Cu3Tl2SeS (space group R3m); DFT-PBEsol; bulk modulus B_0: 38 GPa